Simulation summary

## ordered In0.5Ga0.5S (Pnma, no. 62)
r2SCAN+rVV10 results
bulk modulus: 34 GPa

## AlB2-type lutetium diboride (P6/mmm, no. 191)
r2SCAN results
bulk modulus: 183 GPa

## HgVO3 (P-1, no. 2)
r2SCAN results
bulk modulus: 38 GPa

## Ca2Ir2In (Immm, no. 71)
PBEsol results
bulk modulus: 92 GPa

## FeRuP8 (C2, no. 5)
r2SCAN results
bulk modulus: 150 GPa

## AlIrSe3 (R3m, no. 160)
r2SCAN+rVV10 results
bulk modulus: 51 GPa

## ternary skutterudite Ge3Ir2Se3 (R-3)
r2SCAN+rVV10 results
bulk modulus: 125 GPa

## CuAl3SiAs4Se (P1, no. 1)
r2SCAN results
bulk modulus: 76 GPa

## BaYbF4 (I41/amd, no. 141)
r2SCAN results
bulk modulus: 74 GPa

## Au2SnS2 (P21/c)
r2SCAN results
bulk modulus: 12 GPa

## AlGeSe3 (R-3)
r2SCAN+rVV10 results
bulk modulus: 37 GPa

## Ga6GeAs4Se5 (C2)
r2SCAN+rVV10 results
bulk modulus: 44 GPa

## Th2Ni2InBi (R3m)
r2SCAN results
bulk modulus: 96 GPa

## Bi2FeGaO6 (R3, no. 146)
r2SCAN+U results
bulk modulus: 113 GPa

## Th2CH2 (P-3m1, no. 164)
r2SCAN+D4 results
bulk modulus: 119 GPa

## AgCu3O2 (Ibam)
r2SCAN+U results
bulk modulus: 106 GPa

## Be2PoTe (R3m, no. 160)
r2SCAN+rVV10 results
bulk modulus: 56 GPa

## diplatinum silicide (I4/mmm, no. 139)
r2SCAN results
bulk modulus: 228 GPa

## BaYbHf2O6 (Pmn21, no. 31)
r2SCAN results
bulk modulus: 164 GPa

## magnesium germanium nitride (I-42d, no. 122)
r2SCAN+rVV10 results
bulk modulus: 166 GPa

## V6Si5 (Ibam, no. 72)
r2SCAN results
bulk modulus: 179 GPa

## Mn3Ni5 (Cmmm)
r2SCAN results
bulk modulus: 168 GPa

## TiVC2 (Fd-3m)
r2SCAN results
bulk modulus: 293 GPa

## KTiO(NO3)3 (P21, no. 4)
r2SCAN+rVV10 results
bulk modulus: 17 GPa

## LaSbSe (P4/nmm)
r2SCAN+rVV10 results
bulk modulus: 69 GPa

## SrZnSbAs (I4/mmm, no. 139)
r2SCAN+rVV10 results
bulk modulus: 51 GPa

## W3ReC4 (P-6m2, no. 187)
r2SCAN results
bulk modulus: 414 GPa

## CaMgZn4Al4Ge4 (P3m1)
r2SCAN results
bulk modulus: 65 GPa

## NbSiSe (P4/nmm, no. 129)
r2SCAN results
bulk modulus: 51 GPa

## Mg4ThS6 (Cmcm)
r2SCAN results
bulk modulus: 76 GPa

## Ac3Co2NbO9 (P21/c, no. 14)
r2SCAN+U results
bulk modulus: 141 GPa

## Mn2Ru4N (P-3m1, no. 164)
r2SCAN results
bulk modulus: 237 GPa